{"formula": "ordered In1.5Ga1.5S4", "sg": "#44", "case": "v(Ga)^0 (6-fold site), 28-atom simulation cell, with respect to the elemental phases", "xc": "SevenNet-l3i5 (machine-learned potential)", "ΔEf [eV]": 0.15}